First-principles data

Q: What does r2SCAN meta-GGA give for MgZn2C3N6 (space group No. 12)?
A: The volume is 10.7 Å³ per atom.

Experimentally, unstrained NiAl (CsCl structure, Pm-3m) has a band gap of 0 eV (metallic, no gap).
Q: What does r²SCAN+rVV10 give for β-NiAl (sheared by +4.5% between the [001] and [110] axes)?
A: The calculated band gap is 0.00 eV.